{"compound": "monoclinic SrBa₃N₂F₂", "space_group": "Cm", "method": "r²SCAN", "strongest Raman line [cm-1]": 173, "strongest Raman line percent of area": 24, "strongest Raman line efficiency [×10⁻⁹ per cm per sr]": 1200, "total Raman efficiency [×10⁻⁹ per cm per sr]": 4900, "mean electronic permittivity": 4.85}
{"compound": "orthorhombic CdLi₂GeO₄", "space_group": "Pmn2₁", "method": "r²SCAN", "strongest Raman line [cm-1]": 745, "strongest Raman line percent of area": 17, "strongest Raman line efficiency [×10⁻⁹ per cm per sr]": 48, "total Raman efficiency [×10⁻⁹ per cm per sr]": 280, "mean electronic permittivity": 3.29}
{"compound": "In6MoO12", "space_group": "R-3", "method": "r²SCAN", "strongest Raman line [cm-1]": 783, "strongest Raman line percent of area": 39, "strongest Raman line efficiency [×10⁻⁹ per cm per sr]": 780, "total Raman efficiency [×10⁻⁹ per cm per sr]": 2000, "mean electronic permittivity": 5.19}
{"compound": "tetragonal BiSr₄SbO", "space_group": "I4mm", "method": "r²SCAN+rVV10 and r²SCAN", "strongest Raman line [cm-1]": 136, "strongest Raman line percent of area": 20, "strongest Raman line efficiency [×10⁻⁹ per cm per sr]": 220, "total Raman efficiency [×10⁻⁹ per cm per sr]": 1100, "mean electronic permittivity": 7.61}
{"compound": "I-Cu2WS4", "space_group": "I-42m", "method": "r²SCAN+rVV10 and r²SCAN", "strongest Raman line [cm-1]": 462, "strongest Raman line percent of area": 52, "strongest Raman line efficiency [×10⁻⁹ per cm per sr]": 2900, "total Raman efficiency [×10⁻⁹ per cm per sr]": 5700, "mean electronic permittivity": 6.31}
{"compound": "monoclinic WBa₃O₆", "space_group": "C2/m", "method": "r²SCAN", "strongest Raman line [cm-1]": 792, "strongest Raman line percent of area": 18, "strongest Raman line efficiency [×10⁻⁹ per cm per sr]": 110, "total Raman efficiency [×10⁻⁹ per cm per sr]": 630, "mean electronic permittivity": 4.20}
{"compound": "orthorhombic Y₂TeO₆", "space_group": "P2₁2₁2₁", "method": "r²SCAN", "strongest Raman line [cm-1]": 736, "strongest Raman line percent of area": 41, "strongest Raman line efficiency [×10⁻⁹ per cm per sr]": 220, "total Raman efficiency [×10⁻⁹ per cm per sr]": 540, "mean electronic permittivity": 3.73}
{"compound": "BaAlBO4", "space_group": "Cm", "method": "r²SCAN", "strongest Raman line [cm-1]": 58, "strongest Raman line percent of area": 21, "strongest Raman line efficiency [×10⁻⁹ per cm per sr]": 17, "total Raman efficiency [×10⁻⁹ per cm per sr]": 83, "mean electronic permittivity": 2.85}
{"compound": "triclinic GaPSe₃S", "space_group": "P1", "method": "r²SCAN+rVV10 and r²SCAN", "strongest Raman line [cm-1]": 179, "strongest Raman line percent of area": 27, "strongest Raman line efficiency [×10⁻⁹ per cm per sr]": 2400, "total Raman efficiency [×10⁻⁹ per cm per sr]": 8900, "mean electronic permittivity": 6.35}
{"compound": "YNbPt2Sn2", "space_group": "Pmn21", "method": "r²SCAN", "strongest Raman line [cm-1]": 234, "strongest Raman line percent of area": 32, "strongest Raman line efficiency [×10⁻⁹ per cm per sr]": 7100, "total Raman efficiency [×10⁻⁹ per cm per sr]": 22000, "mean electronic permittivity": 17.99}
{"compound": "monoclinic CsAsF₄", "space_group": "P2₁", "method": "r²SCAN", "strongest Raman line [cm-1]": 650, "strongest Raman line percent of area": 25, "strongest Raman line efficiency [×10⁻⁹ per cm per sr]": 31, "total Raman efficiency [×10⁻⁹ per cm per sr]": 120, "mean electronic permittivity": 2.16}
{"compound": "β-SeO₂", "method": "r²SCAN+rVV10 and r²SCAN", "strongest Raman line [cm-1]": 885, "strongest Raman line percent of area": 20, "strongest Raman line efficiency [×10⁻⁹ per cm per sr]": 530, "total Raman efficiency [×10⁻⁹ per cm per sr]": 2600, "mean electronic permittivity": 3.98}